Computed values

| Formula | System | Theory | Remark | Result |
|---|---|---|---|---|
| amorphous Al2O3 with 7.2 OH per nm² | reaction C3H9OSi* + H* → C3H10OSi at a full inhibitor layer of hexamethyldisilazane (bound by SiMe3(NHSiMe3) + H* → SiC3H9* + SiC3H11N; 2.7 per nm²), 1.11 nm² cell | transition-state theory on HSE06-D3(BJ)//r2SCAN+rVV10 | r2SCAN+rVV10 missed its lab check on layers' densities and losses; one patch of a glass that a learned potential made; the slab has a lower form | Arrhenius activation energy of the forward reaction (250 °C) 0.39 eV; log10 of the rate constant of the forward reaction in s⁻¹ (250 °C) 9.2; log10 of the reverse rate constant in s⁻¹ (250 °C) 12.5; Arrhenius activation energy of desorption of the gaseous product (250 °C) 1.07 eV; log10 of the rate constant of desorption of the gaseous product in s⁻¹ (250 °C) 8.4 |
| non-crystalline HfO2 with 6.7 surface OH groups per square nanometer | reaction CH3S* + H* → MeSH at a full inhibitor layer of methanethiol (bound by MeSH + OH* → CH3S* + H2O; 3.3 per nm²), 1.19 nm² surface unit cell | transition-state theory on r2SCAN+rVV10 | this method missed its lab check on layers' densities and losses; an unconfirmed saddle; one patch of a glass that a learned potential made; with estimated vibrations | Arrhenius activation energy of the forward reaction (250 °C) 0.85 eV; log10 of the prefactor of the forward reaction in s⁻¹ (250 °C) 13.5; log10 of the rate constant of the forward reaction in s⁻¹ (250 °C) 5.3; log10 of the reverse rate constant in s⁻¹ (250 °C) 12.3 |